crystal  method  remark  0 K thermochemical limit for the reaction [eV]
the gas-phase dissociative ionization e⁻ + RuOCl4 → RuCl4 + O⁺ + 2 e⁻  B2GP-PLYP-D3(BJ)//ωB97X-D3(BJ)  not checked against measurements; a ground state's spin is unsure  17.49